Task: estimate the rev-vdW-DF2 result for Nb(OEt)5 adsorbed on bare Cu(111) (molecularly adsorbed at 0.67 per nm²) (remark: the same calculation in r2SCAN+rVV10 missed its lab check; counts from the monomer, though the vapour can be largely dimers).
Answer: adsorbate binding energy E<sub>b</sub> (more negative = stronger binding) -1.28 eV

Task: estimate the r2SCAN+rVV10 result for HNMe2 adsorbed on bare rutile TiO2(110) (coverage 0.87 per nm², intact) (remark: depends on the slab's thickness).
Answer: adsorbate binding energy E<sub>b</sub> (more negative = stronger binding) -1.77 eV

Q: What does rev-vdW-DF2//r2SCAN+rVV10 give for CoCp2 adsorbed on hydroxylated α-Al2O3(0001), with 15.3 bridging OH per nm² (molecularly adsorbed at 0.73 per nm²) (remark: not checked against measurements)?
A: The adsorbate binding energy E<sub>b</sub> (more negative = stronger binding) is -0.65 eV.

Q: What does HSE06-D3//r2SCAN+rVV10 give for iPrOH adsorbed on 4H-SiC(0001), with one OH on each top Si atom (molecularly adsorbed at 1.02 per nm²) (remark: not checked against measurements; an idealized termination)?
A: The adsorbate binding energy E<sub>b</sub> (more negative = stronger binding) is -0.57 eV.